First-principles data

Within GGA-PBEsol, NaCl-type lanthanum phosphide (under 6 GPa) is found to have a unit-cell parameter a of 5.843 Å, a density of 5.655 g/cm3, a mean distance to the closest neighbouring atom of 2.922 Å, a shortest P–neighbor distance in the first coordination shell of 2.922 Å, a d_max from P to its first coordination shell of 2.922 Å and a relative change in volume ΔV/V_0 of -6.545 %. Experiment gives LaP (Fm-3m) at ambient pressure a density of 5.22 g/cm³. Experiment gives LaP (rock-salt, Fm-3m) at ambient pressure a = 6.01 Å. wurtzite zinc oxide ((0001) in-plane biaxial strain of +0.75%) was studied in GGA-PBEsol, where its unit-cell parameter a equals 3.256 Å, its cell length c equals 5.175 Å, its density equals 5.690 g/cm3, its mean distance to the closest neighbouring atom equals 1.975 Å, its shortest Zn–neighbor distance in the first coordination shell equals 1.975 Å and its d_max from Zn to its first coordination shell equals 1.982 Å. As measured, unstrained ZnO (P63mc) has a density of 5.61 g/cm³ (theoretical density). As measured, unstrained ZnO (wurtzite, P63mc) has a = 3.249, c = 5.205 Å (synthetic).